DFT results

We ran r2SCAN+rVV10 on the 180° DW on (10-10) in wurtzite-type BeO (zigzag 180° wall with IDB* atomic structure, -4% biaxial strain ⊥ Ps) and found that its mean bond length of Be (inside a domain) is 1.606 Å, its mean bond length of Be (at the wall) is 1.596 Å and its mean bond length of Be (at the moving wall's transition state) is 1.587 Å.
We ran r2SCAN+rVV10 on a rock-salt MgO supercell with 4 of its 16 Mg atoms replaced by Be (single quasirandom cell, (111) film, biaxial strain ε∥ = -1%, SG P1) (remark: not checked against measurements; for one orientation of the dopants) and found that its mean bond length of Be is 1.594 Å, its shortest bond of Be is 1.547 Å, its effective coordination number of Be is 2.9, its largest displacement of Be from its ideal site is 0.91 Å, its mean bond length of Mg is 2.068 Å and its shortest bond of Mg is 1.961 Å.
We ran r2SCAN+rVV10 on a rock-salt MgO supercell with 2 of its 16 Mg atoms replaced by Be ((111) layer commensurately strained to VN, single SQS realization, P1 space group) (remark: not checked against measurements) and found that its mean bond length of Be is 1.640 Å, its shortest bond of Be is 1.599 Å, its effective coordination number of Be is 3, its largest displacement of Be from its ideal site is 0.70 Å, its mean bond length of Mg is 2.064 Å and its shortest bond of Mg is 1.978 Å.
We ran r2SCAN+rVV10 on anatase-phase TiO2 with 1 Ti replaced by Be and 2 O replaced by F in a cell of 16 formula units (energetically preferred among sampled configurations, mechanically free, P1 structure) (remark: not checked against measurements) and found that its mean bond length of Be is 1.569 Å, its shortest bond of Be is 1.552 Å, its effective coordination number of Be is 3, its largest displacement of Be from its ideal site is 0.74 Å, its mean bond length of Ti is 1.941 Å and its shortest bond of Ti is 1.802 Å.